First-principles data

monoclinic HfO2(001) hydroxylated to 7.6 bridged OH groups/nm², surface Hf atom (bonded to 6 O, and to Cl of the adsorbate; 1.1 Å below the adsorbate-free surface's top heavy atom) beside the adsorbed product of the step O-H* + O-HfCl3* → (O)2HfCl2* + HCl (earlier: HfCl4 binds at O-H and loses Cl as HCl), coverage 0.95 per nm²
functional: r²SCAN ΔSCF on r²SCAN+rVV10 geometries
remark: its lab check passed, but had no case like this; the product may have lower forms; less sure for a transition metal in a compound
Hf 4f7/2 relative binding energy (substrate line set to zero): 0.46 eV
Hf 4f7/2 CLS in the initial-state approximation, relative to the substrate peak: 0.32 eV
ΔBE_final(Hf 4f7/2) vs. substrate peak: 0.14 eV